Ta2MoS8 [Cmmm, orthorhombic] was studied in PET-OMAD-S (machine-learned potential), where its VRH shear modulus G equals 29.90 GPa and its Hill Young's modulus E_H equals 81.09 GPa. TaNbW2C2N2 [Pmm2, orthorhombic] was studied in LDA, where its DOS near E_F (about ±0.2 eV) equals 0.146 states/eV per atom. MoB2 (molybdenum diboride) [P6_3/mmc, hexagonal] was studied in MACE-MPA-0 (machine-learned potential), where its C44 equals 176.4 GPa, its Voigt-Reuss-Hill Poisson ratio ν_VRH equals 0.257, its aggregate compressional wave velocity V_P equals 9.247 km/s, its transverse wave speed c_T in a polycrystalline solid equals 5.285 km/s and its θ_D from the mean sound velocity equals 832.3 K. Measurements on MoB2 (phase not stated) find a Debye temperature of 534 K (calorimetric, low-temperature heat capacity). Within r²SCAN, Na2MnFeF6 [C2/m] (remark: not the ground state) is found to have a theoretical energy gap of 1.14 eV.